DFT results

At the r2SCAN+rVV10 level, Fm-3m Co$_{2}$FeAl (110) on Pm-3m TiRe (110) shows an ideal work of separation of 4.99 J m⁻², a shortest interatomic distance across the interface of 2.50 Å and a Φ(Co$_{2}$FeAl) − Φ(TiRe) of 0.13 eV.
At the r2SCAN+rVV10 with HSE06 band edges level, Amm2 BaTiO$_{3}$ (100) with a Fm-3m ZrN (100) overlayer (remark: this method failed a lab check: a barrier's change between two metals on one substrate) shows a φ$_{Bn}$ of 0.18 eV and a φ$_{Bp}$ of 3.34 eV.
According to r2SCAN+rVV10, P4/mmm MnIr (110) on P6$_{3}$mc CdS (10-10) (remark: this method failed a lab check: work of separation) has an ideal work of separation of 1.76 J m⁻².
At the r2SCAN+rVV10 level, monolayer h-BN on Cu(110) shows an unrelaxed work of separation W$_{sep}$ of 0.441 J m⁻², an interfacial spacing of 2.919 Å, a contact work function of 4.495 eV and a sheet-induced vacuum level shift of -1.016 eV.
At the r2SCAN+rVV10 level, Pnma PdSi (011) on Pbcn Rh$_{2}$O$_{3}$ (010) shows a shortest interatomic distance across the interface of 1.69 Å and an interface dipole barrier of -0.75 eV.
According to r2SCAN+rVV10, P6$_{3}$/mmc Zr (0001) on Pnma YScO$_{3}$ (110) (remark: this method failed a lab check: work of separation) has an ideal work of separation of 2.40 J m⁻².
At the r2SCAN+rVV10 with HSE06 band edges level, P-3m1 SrZn$_{2}$As$_{2}$ (0001)/P-3m1 Ge$_{2}$Sb$_{2}$Te$_{5}$ (0001) shows a VBO (SrZn$_{2}$As$_{2}$ relative to Ge$_{2}$Sb$_{2}$Te$_{5}$) of 0.45 eV and a CBO (SrZn$_{2}$As$_{2}$ relative to Ge$_{2}$Sb$_{2}$Te$_{5}$) of 1.21 eV.
According to r2SCAN with HSE06 band edges, Pt2Si on BP(001) (remark: this method failed a lab check: a barrier's change between two contacts on one III–V crystal; this method failed a lab check: a barrier's change between two nitrides or other such compounds on Si or Ge) has a φ$_{Bn}$ of 1.37 eV and a φ$_{Bp}$ of 0.58 eV.